TlBaPrSc2Se2S4 (Cc) was studied in r2SCAN meta-GGA, where its density equals 5.08 g/cm^3 and its decomposition energy ΔEd (compound minus competing phases) equals 63 meV per atom.

Within r2SCAN meta-GGA, Zn3Ta (Pm-3m) is found to have a density of 10.66 g/cm^3, a decomposition energy ΔEd (compound minus competing phases) of 14 meV per atom, an atomization energy per atom of 3.20 eV/atom and a Fermi-level density of states of 0.29 per eV per atom.

Al2Pd2O7 (C2/m) was studied in r2SCAN meta-GGA, where its density equals 4.70 g/cm^3, its decomposition energy ΔEd (compound minus competing phases) equals 31 meV per atom and its atomization energy per atom equals 4.92 eV/atom.

HfPr3Sb5 (P63/mcm) (spin-paired calculation) was studied in r2SCAN meta-GGA, where its density equals 7.95 g/cm^3 and its Fermi-level density of states equals 0.341 per eV per atom.

Al3MgNOF12 (Cm) was studied in r2SCAN+rVV10, where its density equals 2.56 g/cm^3, its decomposition energy ΔEd (compound minus competing phases) equals 5 meV per atom and its atomization energy per atom equals 5.07 eV/atom.

BaSn2(OH)6 (R-3) was studied in r2SCAN meta-GGA, where its density equals 3.78 g/cm^3, its decomposition energy ΔEd (compound minus competing phases) equals 91 meV per atom and its atomization energy per atom equals 4.03 eV/atom.

Within r2SCAN meta-GGA, HfSc4N5 (I4/m) is found to have a density of 6.25 g/cm^3, a decomposition energy ΔEd (compound minus competing phases) of -1 meV per atom, an atomization energy per atom of 6.83 eV/atom and a Fermi-level density of states of 0.14 per eV per atom.

Within r2SCAN meta-GGA, Ga7Zn (Pm) is found to have a density of 6.09 g/cm^3, a decomposition energy ΔEd (compound minus competing phases) of 12 meV per atom, an atomization energy per atom of 2.66 eV/atom and a Fermi-level density of states of 0.21 per eV per atom.

Within DFT (PBEsol), MoZrGe (I4/mmm) is found to have a density of 8.31 g/cm^3 and a Fermi-level density of states of 0.57 per eV per atom.

Within r2SCAN+rVV10, Pd2Bi5Ge3Sb5O30 (C2) is found to have a density of 7.39 g/cm^3, a decomposition energy ΔEd (compound minus competing phases) of 15 meV per atom and an atomization energy per atom of 4.46 eV/atom.

Within r2SCAN meta-GGA, Sc3SiS2 (Immm) is found to have a density of 3.36 g/cm^3, a decomposition energy ΔEd (compound minus competing phases) of 10 meV per atom, an atomization energy per atom of 5.48 eV/atom and a Fermi-level density of states of 0.29 per eV per atom.

Within r2SCAN+U, VPbTl2O4 (P21/m) is found to have a density of 6.90 g/cm^3 and a decomposition energy ΔEd (compound minus competing phases) of 95 meV per atom.